First-principles data

rhombohedral Pd$_9$Te$_{17}$N (space group No. 160) was studied in r2SCAN, where its lattice constant a equals 12.01 Å and its lattice constant c equals 15.86 Å. tetragonal Sc$_4$O$_5$(001) surface (space group No. 87) (d$_{slab}$ = 4.3 Å) was studied in r2SCAN (remark: doubtful: the gap is so narrow that the bands may be crossed or inverted), where its computed band gap equals 0.11 eV.